## Pb2Cr3As2O2 (I-4m2), -1% biaxial strain in the (001) plane
PBEsol results
a-axis length: 3.876 angstrom
unit-cell edge length c: 19.73 angstrom
mass density: 8.430 g/cc
average nearest-neighbour interatomic distance: 2.321 angstrom
smallest first-neighbour distance of lead: 2.609 angstrom
maximum first-shell Pb–neighbour separation r_max: 2.799 angstrom

## ordered GaTe0.25Se0.25S0.5, 2D sheet, uniaxial ε = +1.5% along the shortest lattice translation
PBEsol results
hole effective mass mh* harmonically averaged over directions: 0.229 m0
E(ε) − E(0): 1.360 meV per atom
uniaxial stress (tension positive): 1.035 N/m

## ordered Hf0.5Ti0.5SnS4 (C2/m), biaxially strained by +2.4% in the (001) plane
HSE06 results
maximum first-shell Ti–neighbour separation r_max: 2.507 angstrom
strain along the (001) plane normal: -1.007 %

## HfNb2N (P4/nmm)
PBEsol results
GH: 64.80 GPa
E_VRH: 176.3 GPa
elastic stiffness c11: 290.0 GPa
elastic stiffness c12: 166.7 GPa
elastic stiffness c13: 163.3 GPa
elastic stiffness c33: 327.7 GPa

## Ni3Rh3Al2 (Pmmm), in the Pt3Rh3Al2 lattice
r2SCAN results
D(E) averaged from about 0.2 eV below to about 0.2 eV above EF: 0.999 states/eV per atom
spin polarisation in the vicinity of the Fermi level: -30.10 %
largest local magnetic moment (spin contribution): 0.737 Bohr magnetons

## Au4Al5 (P-1)
r2SCAN results
D(E) averaged from about 0.2 eV below to about 0.2 eV above EF: 0.250 states/eV per atom

## CsRbPdSe2 (C2/m), C2/m site ordering, fraction of unlike pairs = 36%
HSE06 results
mean atomic volume: 31.3 A^3/atom

## ZrTaSe4 (P-3m1)
HSE06+D3(BJ) results
D(E) averaged from about 0.2 eV below to about 0.2 eV above EF: 0.327 states/eV per atom